First-principles data

Within r2SCAN+rVV10, O₃ on clean Cu(111) (coverage 1.14 per nm², reacted: split into O2 (on Cu) and O (on Cu), 1 O-O bond opened) (remark: this method missed its lab check; other products may be lower) is found to have a ΔE_ads, reactive, from the gas phase (exothermic < 0) of -4.71 eV.

O₃ on clean Ru(0001) (coverage 0.99 per nm², reacted: split into 3 × O (on Ru), 2 O-O bonds opened) was studied in vdW-DF2 (remark: the same calculation in r2SCAN+rVV10 missed its lab check), where its ΔE_ads, reactive, from the gas phase (exothermic < 0) equals -9.70 eV.

Within RPBE, Br₂ on the bare (001) surface of TiSi₂ in the C54 structure (coverage 0.64 per nm², reacted: split into 2 × Br (on Ti), 1 Br-Br bond opened) (remark: not checked against measurements; the thin slab distorts; the surface is metastable, as it has a lower form) is found to have a ΔE_ads, reactive, from the gas phase (exothermic < 0) of -4.37 eV.

Within rev-vdW-DF2//r2SCAN+rVV10, adsorbed SiF₂ on the Si₀.₅Ge₀.₅(100)-2×1 surface with singly H-terminated dimers (one H per dimer atom) (coverage 0.82 per nm², reacted: its Si on 1 Ge and 1 Si, inserted into a surface bond, and in the surface 1 Ge-Si bond opened) (remark: not checked against measurements; one random arrangement of the alloy; other products may be lower) is found to have a ΔE_ads, reactive, from the gas phase (exothermic < 0) of -1.63 eV.

H₂Se adsorbed at the bare (0001) face of α-Al₂O₃ (coverage 0.73 per nm², reacted: split into SeH (on Al) and H (on O), 1 Se-H bond opened) was studied in HSE06-D3//r2SCAN+rVV10 (remark: not checked against measurements; other products may be lower), where its ΔE_ads, reactive, from the gas phase (exothermic < 0) equals -1.80 eV.

HF adsorbed on bare AlN(10-10) (coverage 1.08 per nm², reacted: split into F (on Al) and H (on N), 1 F-H bond opened) was studied in r2SCAN+rVV10 (remark: not checked against measurements), where its ΔE_ads, reactive, from the gas phase (exothermic < 0) equals -3.68 eV.

ZrCl4 adsorbed on fluorinated bixbyite Y2O3(111), with 3.1 bridging F per nm² (coverage 0.52 per nm², reacted: split into ZrCl3 (on O and Y) and Cl (on Y), 1 Zr-Cl bond opened) was studied in rev-vdW-DF2//r2SCAN+rVV10 (remark: not checked against measurements; other products may be lower), where its ΔE_ads, reactive, from the gas phase (exothermic < 0) equals -3.04 eV.

Within rev-vdW-DF2, XeF2 adsorbed on bare Mo(110) (coverage 0.89 per nm², reacted: split into Xe (on Mo) and 2 × F (on Mo), 2 Xe-F bonds opened) (remark: the same calculation in r2SCAN+rVV10 missed its lab check) is found to have a ΔE_ads, reactive, from the gas phase (exothermic < 0) of -6.79 eV.

NH2 adsorbed on bare θ-TaN(0001), ending in Ta (coverage 1.12 per nm², reacted: split into NH (on Ta) and H (on Ta), 1 N-H bond opened) was studied in RPBE (remark: the same calculation in r2SCAN+rVV10 missed its lab check; the surface is metastable, as it has a lower form; other products may be lower), where its ΔE_ads, reactive, from the gas phase (exothermic < 0) equals -5.64 eV.

CF3COOH adsorbed on Si(100)-(2×1), with one OH and one H on each dimer, and every OH on the same side of the row (coverage 0.85 per nm², reacted: 1 of its O on 1 Si, 1 of its C on 1 Si, inserted into a surface bond, and in the surface 1 Si-Si bond opened) was studied in RPBE-D3//r2SCAN+rVV10 (remark: not checked against measurements; other products may be lower), where its ΔE_ads, reactive, from the gas phase (exothermic < 0) equals -0.85 eV.

Within r2SCAN+rVV10, AlMe3 adsorbed on bare α-MoO3(010) (coverage 0.77 per nm², reacted: its Al on 2 O, rearranged, and in the adsorbate 1 Al-C bond opened and 1 C-C bond formed) (remark: not checked against measurements; electrons probably enter the slab's conduction band, so it's sensitive to the cell and method; counts from the monomer, though the vapour can be largely dimers; other products may be lower) is found to have a ΔE_ads, reactive, from the gas phase (exothermic < 0) of -3.35 eV.

SiH2I2 adsorbed on bare InP(110) (coverage 0.68 per nm², reacted: split into SiH2I (on In and P) and I (on In), 1 I-Si bond opened) was studied in rev-vdW-DF2//r2SCAN+rVV10 (remark: the same calculation in r2SCAN+rVV10 missed its lab check; other products may be lower), where its ΔE_ads, reactive, from the gas phase (exothermic < 0) equals -1.82 eV.

Si(nPr)Cl3 adsorbed on hydroxylated monoclinic ZrO2(-111), with 4.5 bridging OH per nm² (coverage 0.75 per nm², reacted: split into SiC3H7Cl2 (on O and Zr) and Cl (on Zr), 1 Si-Cl bond opened) was studied in RPBE-D3//r2SCAN+rVV10 (remark: not checked against measurements; other products may be lower), where its ΔE_ads, reactive, from the gas phase (exothermic < 0) equals -1.83 eV.

Within r2SCAN+rVV10, F₂ adsorbed at the bare (100) facet of TiN (coverage 0.86 per nm², reacted: split into 2 × F (on Ti), 1 F-F bond opened) (remark: this method missed its lab check) is found to have a ΔE_ads, reactive, from the gas phase (exothermic < 0) of -9.23 eV.

Within HSE06-D3//r2SCAN+rVV10, NF₃ adsorption on Ge(100)-2×1 with a single Cl on each atom of every dimer (coverage 0.78 per nm², reacted: split into NF2 (on Ge) and F (on Ge), 1 F-N bond opened) (remark: not checked against measurements; other products may be lower) is found to have a ΔE_ads, reactive, from the gas phase (exothermic < 0) of -1.00 eV.

SiMe3(NHSiMe3) adsorbed on bare RuAl(110) (coverage 1.00 per nm², reacted: split into Si2C5H16N (on Ru) and CH3 (on Ru), 1 Si-C bond opened) was studied in vdW-DF2 (remark: the same calculation in r2SCAN+rVV10 missed its lab check; other products may be lower), where its ΔE_ads, reactive, from the gas phase (exothermic < 0) equals -0.41 eV.